DFT results

amorphous Co65Mo35, melt-quenched, begun with parallel moments
functional: GGA-PBEsol
remark: a learned potential made the glass
density: 9.98 g cm⁻³

TiSi2 [Fddd], randomly placed Hf atoms on Ti sites, 24.8 per 100 lattice sites, or 74% of the Ti sites
functional: GGA-PBEsol
density: 7.28 g cm⁻³
volumetric strain with respect to the ideal crystal with an equal number of sites (error bar of at least 0.5 percentage points): 10.9 %

solid Se2Cl2, molecular crystal, space group P21/c, 4 formula units per primitive cell
functional: rev-vdW-DF2
remark: the crystal's bond lengths may be wrong, to judge by measurements
density: 3.314 g cm⁻³
lattice parameter (unique axis): 13.554 angstrom
lowest zone-centre optical phonon wavenumber: 19 1/cm

ZrO₂, tetragonal, S.G. P42/nmc, cation sites 3.12% Ga and 3.12% V, zero stress, one Zr₃₀GaVO₆₄ special quasirandom structure (SQS)
functional: r2SCAN+rVV10
density: 6.014 g cm⁻³
ω_eff of the polar phonons: 226 1/cm

tetragonal (P42/nmc) HfO2 with Mg on 3.12% of the cation sites, compensating vacancies on 1.56% of the O sites and uncompensated vacancies on 1.56% of the O sites, stress-free, one quasi-random Hf31MgO62 cell
functional: r2SCAN+rVV10
remark: the tetragonal cell is distorted, and is tetragonal only on average
density: 10.342 g cm⁻³

TiN [Fm3̄m], Ta randomly substituted for Ti, Ti-site fraction 24%, overall site fraction 12.0/100
functional: GGA-PBEsol
density: 8.08 g cm⁻³
volumetric strain with respect to the ideal crystal with an equal number of sites (error bar of at least 0.5 percentage points): 3.3 %

solid Lu(C9H15O2)3(phen) (C9H15O2 has SMILES CC(C)C(=O)C=C([O-])C(C)C), molecular crystal, space group P21/c, Z = 4 in the primitive cell, hypothetical structure based on the Dy analogue
functional: rev-vdW-DF2
density: 1.453 g cm⁻³
lattice parameter (unique axis): 23.758 angstrom

solid Lu(C5H4SiMe3)3 (C5H4SiMe3 has SMILES C[Si](C)(C)c1cc[cH-]c1), Pbca molecular crystal, 8 f.u. per primitive cell
functional: rev-vdW-DF2
density: 1.533 g cm⁻³
shortest unit-cell edge: 8.082 angstrom
median(a, b, c): 22.053 angstrom
longest cell axis length: 28.533 angstrom

solid Ce(dmap)4, molecular crystal, space group P6122, 6 formula units per primitive cell
functional: rev-vdW-DF2
density: 1.391 g cm⁻³
lattice constant a: 9.896 Å
lattice constant c: 46.333 Å

TiSi [Pnma], randomly placed Ti atoms on Si sites, 6.2 per 100 lattice sites, or 12% of the Si sites, begun with parallel moments
functional: GGA-PBEsol
remark: relaxed without spin
density: 4.38 g cm⁻³
volumetric strain with respect to the ideal crystal with an equal number of sites (error bar of at least 0.5 percentage points): 2.4 %

polar orthorhombic ZrO₂ (space group Pca2_1) with 6.25% of the cations replaced by Ge and 6.25% by Sn, zero stress, one Zr₂₈Ge₂Sn₂O₆₄ special quasirandom structure (SQS)
functional: r2SCAN+rVV10
density: 6.053 g cm⁻³
ω_eff of the polar phonons: 271 1/cm